Simulation summary

* clean cobalt (0001) surface, reaction Ru(EtCp)2 → C14H17Ru* + H* (by C-H scission; Ru(EtCp)2 = bis(ethylcyclopentadienyl)ruthenium) at a full inhibitor layer of butanethiol (bound by BuSH → C4H9S* + ½ H2; 6.1 per nm²), surface cell area 1.47 nm², p = 10 Pa: transition-state theory on optB88-vdW//r²SCAN+rVV10 (remark: not checked against measurements; a surface atom is drawn up, over an unknown barrier; from a constrained structure, not a true saddle; the final products' energy is unknown; with estimated vibrations) log10 of the net rate per site in s⁻¹ at 150 °C, ignoring competing reactions -52.2, log10 of the net rate per site in s⁻¹ at 250 °C, ignoring competing reactions -42.5, log10 of the net rate per site in s⁻¹ at 350 °C, ignoring competing reactions -35.9
* amorphous SiO2 with 4.1 OH per nm², reaction O-H* + RuO4 → O-RuO3(OH)* at a full inhibitor layer of butylphosphonic acid (bound by BuPO3H2 + OH* → PC4H10O3* + H2O; 3.4 per nm²), less one molecule per cell,, 1.45 nm² cell, gas at 10 Pa: transition-state theory on HSE06-D3(BJ)//r²SCAN+rVV10 (remark: not checked against measurements; an unconfirmed saddle; one patch of a glass that a learned potential made; the product can fall back, so it assumes a further step that takes 1 s; the slab has a lower form; with estimated vibrations) log10 of the net rate per site in s⁻¹ at 150 °C, ignoring competing reactions -21.5, log10 of the net rate per site in s⁻¹ at 250 °C, ignoring competing reactions -19.7, log10 of the net rate per site in s⁻¹ at 350 °C, ignoring competing reactions -18.5
* amorphous Al2O3 with 7.2 OH per 100 Å² of surface, reaction O-H* + MoO2Cl2 → O-MoO2Cl* + HCl at a full inhibitor layer of CF3C2H4SH (bound by CF3C2H4SH + OH* → C3H4SF3* + H2O; 2.7 per nm²), surface cell area 1.11 nm², p = 10 Pa: transition-state theory on rev-vdW-DF2//r²SCAN+rVV10 (remark: not checked against measurements; an unconfirmed saddle; one patch of a glass that a learned potential made; the separated products may be too high; the slab has a lower form; with estimated vibrations) log10 of the net rate per site in s⁻¹ at 250 °C, ignoring competing reactions -2.9, log10 of the net rate per site in s⁻¹ at 400 °C, ignoring competing reactions -2.4, log10 of the net rate per site in s⁻¹ at 550 °C, ignoring competing reactions -1.9
* clean tungsten (110) surface, reaction SiMe3(OMe) → C4H11OSi* + H* (by C-H scission; SiMe3(OMe) = methoxytrimethylsilane), surface cell area 1.13 nm², p = 10 Pa: transition-state theory on rev-vdW-DF2//r²SCAN+rVV10 (remark: this method missed its lab check on sticking probabilities; assumes that the H is carried off) log10 of the net rate per site in s⁻¹ at 150 °C, ignoring competing reactions 4.3, log10 of the net rate per site in s⁻¹ at 250 °C, ignoring competing reactions 3.6, log10 of the net rate per site in s⁻¹ at 350 °C, ignoring competing reactions 2.8, log10 of the net rate per site in s⁻¹ at 450 °C, ignoring competing reactions 2.2
* β-Si3N4(0001) with 6.0 OH/nm² and 6.0 NH/nm², reaction Ru(chd)(CO)3 → Ru(chd)(CO)2* + CO (Ru(chd)(CO)3 = tricarbonyl(1,3-cyclohexadiene)ruthenium), surface cell area 1.50 nm², p = 10 Pa: transition-state theory on r²SCAN+rVV10 (remark: this method missed its lab check on sticking probabilities; the slab has a lower form) log10 of the net rate per site in s⁻¹ at 150 °C, ignoring competing reactions -11.8, log10 of the net rate per site in s⁻¹ at 250 °C, ignoring competing reactions -9.7, log10 of the net rate per site in s⁻¹ at 350 °C, ignoring competing reactions -8.3, log10 of the net rate per site in s⁻¹ at 450 °C, ignoring competing reactions -7.2
* bare Ru(0001), reaction [C2H3O2]* + Hf(OtBu)4 → OtBu* + [C2H3O2]Hf(OtBu)3* (Hf(OtBu)4 = tetrakis(tert-butoxo)hafnium) at a full inhibitor layer of acetic acid (bound by AcOH → C2H3O2* + ½ H2; 7.6 per nm²), less one molecule per cell,, 1.57 nm² cell, gas at 10 Pa: transition-state theory on r²SCAN+rVV10 (remark: not checked against measurements; from a constrained structure, not a true saddle; the final products' energy is unknown; with estimated vibrations) log10 of the net rate per site in s⁻¹ at 150 °C, ignoring competing reactions -53.3, log10 of the net rate per site in s⁻¹ at 250 °C, ignoring competing reactions -44.2, log10 of the net rate per site in s⁻¹ at 350 °C, ignoring competing reactions -37.9
* hydroxylated monoclinic ZrO2(-111) with 4.5 bridging OH nm⁻², reaction [C2H3O2]* + Ru(tmm)(CO)3 → [C2H3O2]Ru(tmm)(CO)2* + CO (Ru(tmm)(CO)3 = tricarbonyl(trimethylenemethane)ruthenium) at a full inhibitor layer of acetic acid (bound by AcOH + OH* → C2H3O2* + H2O; 4.5 per nm²), less one molecule per cell,, surface cell area 1.33 nm², p = 10 Pa: transition-state theory on r²SCAN+rVV10 (remark: not checked against measurements; an unconfirmed saddle; with estimated vibrations) log10 of the net rate per site in s⁻¹ at 150 °C, ignoring competing reactions -14.4, log10 of the net rate per site in s⁻¹ at 250 °C, ignoring competing reactions -11.7, log10 of the net rate per site in s⁻¹ at 350 °C, ignoring competing reactions -9.9
* amorphous HfO2 with 6.7 OH per nm², reaction C2H2N3* + H* → triazole at a full inhibitor layer of 1,2,4-triazole (bound by triazole + OH* → C2H2N3* + H2O; 4.2 per nm²), 1.19 nm² cell: transition-state theory on HSE06-D3(BJ)//r²SCAN+rVV10 (remark: r2SCAN+rVV10 missed its lab check on layers' densities and losses; one patch of a glass that a learned potential made; other bonds change too; the loss may only thin the layer) log10 of the net rate per site in s⁻¹ at 150 °C, ignoring competing reactions -2.7, log10 of the net rate per site in s⁻¹ at 250 °C, ignoring competing reactions 1.3, log10 of the net rate per site in s⁻¹ at 350 °C, ignoring competing reactions 4.0, log10 of the net rate per site in s⁻¹ at 450 °C, ignoring competing reactions 5.9
* clean molybdenum (110) surface, reaction Ru(tmm)(CO)3 → Ru(tmm)(CO)3* (between the inhibitors; Ru(tmm)(CO)3 = tricarbonyl(trimethylenemethane)ruthenium) at a full inhibitor layer of ethanol (bound by EtOH → C2H5O* + ½ H2; 5.9 per nm²), surface cell area 1.54 nm², p = 10 Pa: transition-state theory on r²SCAN+rVV10 (remark: not checked against measurements; from a constrained structure, not a true saddle; the inhibitors move aside, over an unknown barrier; the top may be a constrained point on the way into the layer; with estimated vibrations) log10 of the net rate per site in s⁻¹ at 150 °C, ignoring competing reactions -9.0, log10 of the net rate per site in s⁻¹ at 250 °C, ignoring competing reactions -7.8, log10 of the net rate per site in s⁻¹ at 350 °C, ignoring competing reactions -6.9
* clean TiN(100) surface, reaction ethanedithiol → C2H5S2* + H* (by S-H scission, with the H going to the surface's N; ethanedithiol = 1,2-ethanedithiol), surface cell area 1.16 nm², p = 10 Pa: transition-state theory on rev-vdW-DF2//r²SCAN+rVV10 (remark: this method missed its lab check on sticking probabilities; its electronic state is in doubt; the product can fall back, so it assumes a further step that takes 1 s) log10 of the net rate per site in s⁻¹ at 150 °C, ignoring competing reactions 0.6, log10 of the net rate per site in s⁻¹ at 250 °C, ignoring competing reactions -2.1, log10 of the net rate per site in s⁻¹ at 350 °C, ignoring competing reactions -3.9, log10 of the net rate per site in s⁻¹ at 450 °C, ignoring competing reactions -5.3
* amorphous Ta2O5 with 4.7 OH per nm², reaction O-[C3H9Si]* + HfCl4 → O-HfCl3* + [C3H9Si]Cl at a full inhibitor layer of (dimethylamino)trimethylsilane (bound by SiMe3(NMe2) + H* → SiC3H9* + C2H7N; 3.9 per nm²), 1.27 nm² cell, gas at 10 Pa: transition-state theory on r²SCAN+rVV10 (remark: not checked against measurements; a higher saddle may lie on the way; one patch of a glass that a learned potential made; the slab has a lower form; with estimated vibrations) log10 of the net rate per site in s⁻¹ at 150 °C, ignoring competing reactions -25.6, log10 of the net rate per site in s⁻¹ at 250 °C, ignoring competing reactions -20.8, log10 of the net rate per site in s⁻¹ at 350 °C, ignoring competing reactions -17.5
* clean copper (111) surface, reaction Ru(EtCp)2 → C14H17Ru* + H* (by C-H scission; Ru(EtCp)2 = bis(ethylcyclopentadienyl)ruthenium) at a full inhibitor layer of diethyl sulfide (bound by Et2S → C4H9S* + ½ H2; 2.7 per nm²), less one molecule per cell,, surface cell area 1.48 nm², p = 10 Pa: transition-state theory on r²SCAN+rVV10 (remark: not checked against measurements; assumes that the H is carried off; the inhibitors move aside, over an unknown barrier; with estimated vibrations) log10 of the net rate per site in s⁻¹ at 150 °C, ignoring competing reactions -2.2, log10 of the net rate per site in s⁻¹ at 250 °C, ignoring competing reactions -1.9, log10 of the net rate per site in s⁻¹ at 350 °C, ignoring competing reactions -1.6
* Si(100)-(2×1):H with one H per dimer atom, reaction Si-H* + Ru(tmm)(CO)3 → Si-Ru(CO)3(tmm·H)* (Ru(tmm)(CO)3 = tricarbonyl(trimethylenemethane)ruthenium), surface cell area 1.18 nm², p = 10 Pa: transition-state theory on r²SCAN+rVV10 (remark: this method missed its lab check on sticking probabilities; from a constrained structure, not a true saddle; the product can fall back, so it assumes a further step that takes 1 s; with estimated vibrations) log10 of the net rate per site in s⁻¹ at 150 °C, ignoring competing reactions -13.5, log10 of the net rate per site in s⁻¹ at 250 °C, ignoring competing reactions -10.8, log10 of the net rate per site in s⁻¹ at 350 °C, ignoring competing reactions -9.4, log10 of the net rate per site in s⁻¹ at 450 °C, ignoring competing reactions -9.9
* amorphous TiO2 with 4.1 OH per 100 Å² of surface, reaction O-[C3H9Si]* + HfCl4 → O-HfCl3* + [C3H9Si]Cl at a full inhibitor layer of (dimethylamino)trimethylsilane (bound by SiMe3(NMe2) + H* → SiC3H9* + C2H7N; 3.4 per nm²), surface cell area 1.46 nm², p = 10 Pa: transition-state theory on r²SCAN+rVV10 (remark: not checked against measurements; from a constrained structure, not a true saddle; includes a rearrangement of the surface; one patch of a glass that a learned potential made; the top may be a constrained point on the way into the layer; with estimated vibrations) log10 of the net rate per site in s⁻¹ at 150 °C, ignoring competing reactions -1.9, log10 of the net rate per site in s⁻¹ at 250 °C, ignoring competing reactions -1.7, log10 of the net rate per site in s⁻¹ at 350 °C, ignoring competing reactions -1.5